{"compound": "monoclinic HfO2", "space_group": "P21/c", "system": "hafnium-site gold, M_tot = 0 μ_B at q = -1, M_tot = 1 μ_B at q = -2", "method": "DD-r2SCAN", "remark": "such values missed their lab check", "lattice relaxation energy in charge state -1, starting from the relaxed structure of charge state -2 [eV]": 1.38, "Huang–Rhys factor on the q = -1 potential energy surface, starting from the q = -2 structure": 30, "effective phonon energy at charge -1, -1/-2 configuration coordinate [meV]": 41, "lattice relaxation energy in charge state -2, starting from the relaxed structure of charge state -1 [eV]": 1.44, "Huang–Rhys factor on the q = -2 potential energy surface, starting from the q = -1 structure": 35, "effective phonon energy at charge -2, -1/-2 configuration coordinate [meV]": 37}